## aqueous-phase complex formation equilibrium [In(H2O)6]³⁺ + H2PO4⁻ ⇄ [In(H2PO4)(H2O)5]²⁺ + H2O, ligand, in any protonation state: phosphate
r²SCAN-D4/SMD//B3LYP-D4 with no outer waters results
remark: the same calculation in ωB97M-V/SMD missed its lab check; the method's mean absolute error on like measurements is 8.8 log units
log10 of the stability constant at 25 °C: 10.0

## displacement of 4 H2O from [Cu(H2O)6]²⁺(aq) by C6H4O2²⁻(aq) to form [Cu(C6H4O2)(H2O)2](aq), ligand, in any protonation state: catecholate
LC-ωPBE-D3(BJ)/SMD//B3LYP-D4 with no outer waters results
remark: the same calculation in ωB97M-V/SMD missed its lab check; the method's mean absolute error on like measurements is 8.8 log units; a ligand is largely a radical, so the oxidation state is only formal
log10 of the stability constant at 25 °C: 34.0

## inner-sphere complexation of [Mg(H2O)6]²⁺ with F⁻ in water to give [MgF(H2O)5]⁺ and H2O
PBE0-D3(BJ)/SMD//B3LYP-D4 with 12 explicit outer waters results
remark: the same calculation in ωB97M-V/SMD missed its lab check; the method's mean absolute error on like measurements is 2.2 log units
log10 of the stability constant at 25 °C: 2.9

## the aqueous equilibrium [Sr(H2O)9]²⁺ + SO4²⁻ ⇌ [Sr(SO4)(H2O)7] + 2 H2O, ligand, in any protonation state: sulfate
LC-ωPBE-D3(BJ)/SMD//B3LYP-D4 with no outer waters results
remark: the same calculation in ωB97M-V/SMD missed its lab check; the method's mean absolute error on like measurements is 8.8 log units
log10 of the stability constant at 25 °C: 7.2

## the aqueous equilibrium [Zn(C2O4)(H2O)4] + C2O4²⁻ ⇌ [Zn(C2O4)2(H2O)]²⁻ + 3 H2O, ligand, in any protonation state: oxalate
PBE0-D3(BJ)/SMD//B3LYP-D4 with 12 explicit outer waters results
remark: the same calculation in ωB97M-V/SMD missed its lab check; the method's mean absolute error on like measurements is 2.2 log units
log10 of the stability constant at 25 °C: 5.6

## formation of [Mn(NH2OH)2(H2O)4]²⁺ from [Mn(NH2OH)(H2O)5]²⁺ and NH2OH in aqueous solution with release of H2O, ligand, in any protonation state: hydroxylamine
ωB97M-V/SMD//B3LYP-D4 with no outer waters results
remark: this method missed its lab check; the method's mean absolute error on like measurements is 8.1 log units
log10 of the stability constant at 25 °C: 1.6
standard Gibbs free energy of reaction at 25 °C: -8.9 kJ mol⁻¹

## aqueous equilibrium [In(C2O4)2(H2O)2]⁻ + C2O4²⁻ ⇌ [In(C2O4)3]³⁻ + 2 H2O, ligand, in any protonation state: oxalate
LC-ωPBE-D3(BJ)/SMD//B3LYP-D4 with no outer waters results
remark: the same calculation in ωB97M-V/SMD missed its lab check; the method's mean absolute error on like measurements is 8.8 log units
log10 of the stability constant at 25 °C: 13.5

## F⁻ coordination to aqueous [CuF2(H2O)4] forming [CuF3(H2O)3]⁻ with loss of H2O
PBE0-D3(BJ)/SMD//B3LYP-D4 with 12 explicit outer waters results
remark: the same calculation in ωB97M-V/SMD missed its lab check; the method's mean absolute error on like measurements is 2.2 log units; a structure keeps a stray imaginary mode
log10 of the stability constant at 25 °C: -0.8